crystal; space group; functional; result
monoclinic Ag2Pd4La3; C2/m; r²SCAN; "reflectance (λ = 450 nm) 43 %; reflectance (λ = 550 nm) 45 %; reflectance (λ = 633 nm) 52 %; reflectance (λ = 650 nm) 52 %"
Be2ICl3; Cm; r²SCAN + spin-orbit coupling; SOC-corrected r2SCAN band gap 5.78 eV
monoclinic Y3GeOS; P2_1/m; r²SCAN; worst-axis ρ_0λ 58.9 ×10⁻¹⁶ Ω m²
Ba2Au6SnSb; C2/m; r²SCAN; "average QTAIM atomic volume of Ba 27.9 Å³; average QTAIM atomic volume of Au 26.8 Å³; average QTAIM atomic volume of Sn 23.7 Å³; average QTAIM atomic volume of Sb 27.4 Å³"
orthorhombic TaSc3O7; C222_1; r²SCAN; electron effective mass 2.00 m_0
cubic Ga5Sc3O12; Ia-3d; r²SCAN; "average QTAIM atomic volume of Sc 8.7 Å³; average QTAIM atomic volume of Ga 7.8 Å³; average QTAIM atomic volume of O 12.3 Å³"
tetragonal FeYBN; P4/nmm; r²SCAN; calculated VBM–CBM gap 0.00 eV
monoclinic ordered MgW0.5Mo0.5O3; P2_1/c; r²SCAN+U; "average QTAIM atomic volume of Mg 5.0 Å³; average QTAIM atomic volume of W 9.6 Å³; average QTAIM atomic volume of Mo 12.3 Å³; average QTAIM atomic volume of O 12.7 Å³"